First-principles data

According to PBEsol, Ca4O3F2 (C2/m) has a bulk modulus of 82 GPa.
At the PBEsol level, the (100) face of VTa2O6 (P42/mnm) (9.5 Å slab) (remark: not the ground state) shows a largest spin moment on one atom of 1.791 μB.
According to PBEsol, Al substituting for Ge in Pd6Ge2As (P31m) (1 in 12) has a substitution energy of -0.90 eV.
According to LDA (VWN), the (110) face of RuMnTa2 (P4/mmm) (6.5 Å slab) (remark: doubtful: it includes the strain energy of another functional's geometry) has a surface energy of 2.91 J/m2.
At the r2SCAN level, Ti3HfC2As2 (P3m1) shows a lattice constant a of 3.280 Å and a lattice constant c of 11.96 Å.
According to HSE12, Y5AsSb4 (I4/mmm) has a calculated band gap of 0.00 eV.
At the SCAN+rVV10 level, NiCr2TiO6 (R3) shows a calculated widest gap near the Fermi level of 2.132 eV and a calculated gap between filled and empty levels of 2.132 eV.
According to r²SCAN+rVV10, the (100) face of Be2SrN2 (I4/mcm) (11.2 Å slab) has an electron affinity of 2.79 eV.
At the r2SCAN level, the neutral Rb vacancy (VRb) in U2RbKO6 (Fm-3m) (calculated in a cell of 40 atoms) shows a net spin moment of the cell of 7 μB and a largest spin moment on one atom of 0.774 μB.
At the rev-vdW-DF2 level, NiF5 (C2/c) shows a formation energy of -1.10 eV/atom.
At the r2SCAN level, a neutral Al-on-C antisite (next to 6 W) in NbWAlC (P-3m1) (32-atom cell) shows a mean outward shift of the defect site's first shell of neighbours of 0.246 Å and a largest shift of a host atom of 0.605 Å.
According to PBEsol, CaMg5Cu2 (Immm) has a bulk modulus of 43 GPa.
According to TPSS, an Ag atom occupying a Si lattice site (AgSi) (site 1 of 2) in 4H-carborundum (site fraction 1/16) (remark: doubtful) has a net spin moment of the cell of 1.062 μB.
At the MS0 level, HfTaSSe3 (P3m1) shows a density of states within about 0.4 eV of the Fermi level of 0.346 states/eV per atom.
According to LDA, the (100) face of BiSrBaF2 (I4mm) (6.2 Å slab) (remark: doubtful) has a density of states within about 0.2 eV of the Fermi level of 0.333 states/eV per atom.
According to r2SCAN, a neutral Sn interstitial in ZnSn2 (Fm-3m) (24-atom cell, Sn-rich) (remark: doubtful) has a formation energy of 2.00 eV.